DFT results

Crystal & Space group & Method & Result \\
\hline
ZnFe(PO$_{4}$)$_{2}$ & P2$_{1}$/m, no. 11 & r2SCAN+U & mean Bader charge (Zn) 1.52 e; mean Bader charge (Fe) 2.04 e; mean Bader charge (P) 3.87 e; mean Bader charge (O) -1.41 e \\
TiNb3V & P21/m & r²SCAN & mean Bader basin volume (Ti) 12.4 Å³; mean Bader basin volume (Nb) 19.3 Å³; mean Bader basin volume (V) 15.3 Å³ \\
HfPdGa$_{5}$ & P4/mmm, no. 123 & r²SCAN & elastic constant (C11) 163 GPa; elastic constant (C12) 62.0 GPa; elastic constant (C13) 87.5 GPa; elastic constant (C33) 175 GPa; elastic constant (C44) 33.4 GPa; elastic constant (C66) 24.9 GPa \\
Pd$_{5}$Pt$_{4}$Si$_{4}$ & I4/m, no. 87 & r²SCAN & states at Fermi level with spin-orbit coupling 0.24 per eV per atom \\